DFT results

crystal, symmetry, system, functional, remark, bulk modulus [GPa]
Zr2I5Br, Amm2, on the lattice of Zr2I5Cl, r2SCAN+D3(BJ), "doubtful: a control may not isolate what it is meant to, or may not be quite as described", 12
V6SnPb, No. 200, -, SevenNet-0 (machine-learned potential), -, 145
ZnInPTe, No. 160, using the ZnInPSe cell parameters, MACE-MPA-0+D3(BJ) (machine-learned potential), -, 94
TiGe2SiO8, Cmmm, -, rigid-ion Morse (force field), -, 270
Sc2TiPd, P4/mmm, on the lattice of Sc2ZrPd, PBEsol, -, 71
Cs2SnCl4I2, No. 139, -, MACE-MPA-0 (machine-learned potential), -, 8
TiTe3, No. 123, using the SnTe3 cell parameters, r²SCAN, -, 31
Pt6GeSi2, No. 69, -, PET-OMAD-S (machine-learned potential), -, 208
Rb2SeI6, No. 225, -, vdW-DF-C09, -, 20
LiAu5, P2/m, -, MACE-MPA-0 (machine-learned potential), -, 110
WMg6, Fm-3m, -, PBEsol, -, 56
Ti2PtPdGa2, No. 187, -, SevenNet-l3i5 (machine-learned potential), -, 158
C4H6N2Se3, No. 14, -, rVV10, -, 12
Cd3SbI3, Pm, -, MACE-MPA-0 (machine-learned potential), -, 11
Zr5Co, No. 65, -, PET-OMat-S (machine-learned potential), -, 94
MgScAl6, No. 123, -, PET-OMat-S (machine-learned potential), -, 85
RbLiGeF6, No. 149, -, SevenNet-l3i5 (machine-learned potential), -, 29
Fe5BGe2, No. 140, using the Fe5BSi2 cell parameters, PBEsol, -, 256
MnFe2Ga3, No. 65, -, PET-OMat-S (machine-learned potential), -, 105
FeIr6Cu, No. 123, -, PBEsol, -, 229
Mn2Fe3Rh2Ni3, P4/mmm, -, PET-OMat-S (machine-learned potential), -, 96
CoRh4, No. 87, using the IrRh4 cell parameters, PBEsol, -, 212
BeCd3S4, No. 121, -, PET-OMAD-S (machine-learned potential), -, 67
CaCN2, No. 194, -, PBEsol, -, 75
LiScRhPt, No. 216, -, PBEsol, -, 135
Hg4ZnSeTe4, No. 119, -, Stillinger-Weber (force field), -, 46
Y6GeTe3Se2, C2/m, -, PBEsol, -, 72
Ta2V, No. 139, -, PBEsol, -, 202
LiZrRhSi, F-43m, -, HSEsol, -, 169
ordered YTe0.5S0.5, No. 194, -, HSE03, -, 80
Nb4ReMo, Cmmm, -, PET-OMat-S (machine-learned potential), -, 213
SnSi6C3Ge4, No. 8, -, PET-OMat-S (machine-learned potential), -, 60